Simulation summary

1. baddeleyite-type HfO2, H(i)-Ca(Hf), total magnetic moment 1 μB for q = -2 and 0 μB for q = -3, metastable configuration at q = -2: hybrid DFT (HSE06) (remark: one charge is never the lowest (negative U); the pair isn't bound at some charges; such energies were too low in their lab check) vertical emission energy for radiative electron capture at charge state -2 0.46 eV, vertical excitation energy from the defect level to the CBM, initial charge state -3 4.39 eV
2. β-Ga2O3 (C2/m), V(Ga)-N(O), with the Ga site 4-coordinated by O (⟨d⟩ = 1.84 Å) and the O site 3-coordinated by Ga (⟨d⟩ = 1.87 Å), net spin moment 0 μ_B at q = +2, 1 μ_B at q = +1: DD-r²SCAN (remark: one charge is never the lowest (negative U); the same atoms are lower as another defect; it has rearranged away from the named sites; such values missed their lab check) vertical emission energy for radiative electron capture at charge state +2 0.62 eV, vertical excitation energy from the defect level to the CBM, initial charge state +1 4.10 eV
3. cubic In2O3, point defect As(O), net magnetization 1 μB (q = +4), 0 μB (q = +3): DFT (r2SCAN) (remark: it has rearranged away from the named sites; one charge is never the lowest (negative U); such energies were too low in their lab check) vertical emission energy for radiative electron capture at charge state +4 0.16 eV
4. α-Al2O3 (R-3c), La on Al's site next to a vacancy of O, net spin 0 μB at charge +2 and 1 μB at charge +1, in a metastable form at charge +2: HISS (remark: such values missed their lab check) vertical emission energy for radiative electron capture at charge state +2 3.40 eV, vertical excitation energy from the defect level to the CBM, initial charge state +1 6.44 eV, vertical transition energy for radiative hole capture, initial charge state +1 3.00 eV, vertical optical transition energy for hole ionization at q = +2 6.05 eV
5. c-Si, Te(Si)-As(Si), net magnetization 1 μB (q = +2), 0 μB (q = +1): DFT (r2SCAN) (remark: it has rearranged away from the named sites; the pair isn't bound at some charges; one charge would lose its carrier to a band; such energies were too low in their lab check) vertical emission energy for radiative electron capture at charge state +2 0.65 eV, vertical optical transition energy for hole ionization at q = +2 0.13 eV
6. 4H-SiC, O(i)-V(Si), Si_h site, net magnetic moment 0 μB when the charge is 0 and 1 μB when it is -1: HISS (remark: the same atoms are lower as another defect; the spin is unsure; may be a broken-symmetry spin state; such values missed their lab check) vertical emission energy for radiative electron capture at charge state 0 0.69 eV, vertical excitation energy from the defect level to the CBM, initial charge state -1 1.89 eV, vertical transition energy for radiative hole capture, initial charge state -1 1.79 eV, vertical optical transition energy for hole ionization at q = 0 2.99 eV
7. InGaZnO4 (P2/m), Hf on In's site next to a vacancy of Ga, with its cations ordered, on the In site with 6 O neighbours at a mean 2.19 Å, net spin 1 μB at charge +1 and 2 μB at charge 0, in a metastable form at charge +1: HISS (remark: may be a broken-symmetry spin state; one charge is never the lowest (negative U); such values missed their lab check) vertical emission energy for radiative electron capture at charge state +1 1.75 eV, vertical optical transition energy for hole ionization at q = +1 2.29 eV